{"compound": "alpha-gallium mononitride", "system": "Sr(Ga), charge +1, spin 1, about Cs symmetry, nucleus: Ga with 4 N at 1.93 to 1.95 Å, 4.64 Å from the atom with the most spin, mean of 2 alike", "method": "r2SCAN on HSE06 geometries", "⁶⁹Ga quadrupole coupling constant [MHz]": -5.47, "net spin within the atom's Voronoi cell [electrons]": 0.004}